Calculated properties

r2SCAN meta-GGA predicts that Zr$_{2}$Hf (space group P6/mmm) (under biaxial strain of -1.5% in the (0001) plane, other dimensions fixed) (remark: without LO-TO splitting) has a highest Γ-point phonon frequency of 170 cm^-1. r2SCAN meta-GGA predicts that Zn$_{4}$CaSe$_{4}$Te (space group Imm2) (+1.5% [100]/[010] shear strain) has a mean nearest-neighbour distance of 2.529 Å, a shortest Ca–neighbor distance in the first coordination shell of 2.798 Å and a longest Ca bond length in the first coordination shell of 2.800 Å. r2SCAN+D3(BJ) gives ZrSn2Se6 (space group P-3m1) a crystal density of 5.688 g cm⁻³, a mean nearest-neighbour distance of 2.703 Å, a cell parameter a of 3.811 Å, a c-axis lattice parameter of 18.62 Å and an average Sn-site bond length (6 nearest neighbors) of 2.708 Å. vdW-DF3-opt2 gives AlGeTe$_{3}$ (space group P$\bar{3}$1m) a calculated band gap E$_{g}$ of 0.84 eV. PET-MAD-S 1.6 (machine-learned potential) gives ordered In$_{0.5}$Ga$_{0.5}$BAs$_{2}$ (space group Amm2) a volume per atom of 19.1 Å³ per atom. HSE03 predicts that NbAl2 (space group P2/m) has a DOS near E$_{F}$ (about ±0.2 eV) of 0.452 states/eV per atom. PET-MAD-S 1.6 (machine-learned potential) predicts that Au$_{3}$FrS$_{2}$ (space group P$\bar{3}$m1) has a G$_{VRH}$ of 5.44 GPa, a VRH Young's modulus of 13.96 GPa, an elastic stiffness c11 of 23.60 GPa, an elastic stiffness c12 of 10.87 GPa, an elastic stiffness c13 of 7.11 GPa and an elastic stiffness c33 of 10.42 GPa. DFT (PBEsol) predicts that ordered Mg$_{0.5}$Zn$_{0.5}$Se$_{0.5}$Te$_{0.5}$ (space group R3m) (under biaxial strain of +1.6% in the (0001) plane, other dimensions fixed) has a strain energy E$_{s}$ of 4.248 meV per atom and a half-trace of the in-plane stress tensor (compression negative) of 1.774 GPa. TM predicts that ordered Mg$_{0.8}$Zn$_{0.2}$O (space group Immm) (under 6 GPa pressure) has a volume per atom of 9.1 Å³ per atom. DFT (PBEsol) predicts that KBr2Cl (space group R-3m) has an E$_{form}$ of -1.00 eV atom⁻¹. MACE-MPA-0 (machine-learned potential) predicts that RuCo$_{2}$Si$_{2}$ (space group Fmmm) has a volume per atom of 12.3 Å³ per atom. HSE06 hybrid DFT gives BaCuInSn2 (space group Imm2) a calculated band gap E$_{g}$ of 0.00 eV. HSE06 hybrid DFT predicts that WOF$_{3}$ (space group Cmcm) (+2.4% equibiaxial strain in (100)) has a calculated band gap E$_{g}$ of 0.00 eV. HSE06 hybrid DFT predicts that ScGd$_{3}$S (space group Pm$\bar{3}$m) (remark: without LO-TO splitting) has a highest Γ-point phonon frequency of 325 cm^-1. HSE06 hybrid DFT gives Rb5NaS2Te (space group P4/mmm) a crystal density of 2.369 g cm⁻³, a mean nearest-neighbour distance of 3.091 Å, a cell parameter a of 6.186 Å, a c-axis lattice parameter of 11.76 Å and an average distance from S to the nearest atom of 2.585 Å. DFT-LDA gives SrOBr (space group C2/m) a volume per atom of 22.9 Å³ per atom.